Calculated properties

DFT-PBEsol run on cubic Mo (molybdenum) (Im3̄m), interstitial boron atom at the 1/2⟨111⟩ screw dislocation, dislocation with b = 1/2⟨111⟩ lying along ⟨111⟩, defect–image distance 8.1 Å along the line finished: dNN(B) at the dislocation core = 2.12 Å, q_Löwdin(B) at the dislocation core = -0.88 e, distance of the lowest-energy site from the dislocation core centre = 1.2 Å, excess Voronoi volume of its most stable site in the clean dislocation core = 2.8 %
DFT (r2SCAN) run on SiC (P63mc), B on Si's site at the Si core of the basal 90° Shockley partial, 4H polytype, Burgers vector 1/3⟨1-100⟩, line along ⟨11-20⟩, glide plane (0001), core structure: glide set, with the double-period reconstruction, one defect per 12.3 Å of line finished: dNN(B) at the dislocation core, q = +1 = 1.61 Å, Loewdin partial charge of the boron atom at the dislocation core, for overall defect charge +1 = 0.18 e, distance from the dislocation core center to the most stable site, q = +1 = 2.9 Å, percentage excess in Voronoi volume, in the pristine core, at its preferred site in charge state +1 = -4.0 %
DFT-PBEsol run on Rh (Fm-3m), interstitial B at the 1/2⟨110⟩ edge dislocation, Burgers vector 1/2⟨110⟩, line along ⟨112⟩, glide plane (111), one defect per 9.3 Å of line finished: nearest-neighbor distance of B in the bulk = 2.02 Å, net charge on the boron atom from Löwdin population analysis, in the bulk = -0.70 e
DFT (r2SCAN) run on cubic Si (silicon) (Fd3̄m), B_Si at the extrinsic Frank partial, Burgers vector 1/3⟨111⟩, line along ⟨110⟩, fault plane (111), core structure: 5/7 ring, with every atom fourfold, one defect per 15.4 Å of line finished: dNN(B), bulk, q = -1 = 2.08 Å, q_Löwdin(B), bulk, defect charge -1 = -0.76 e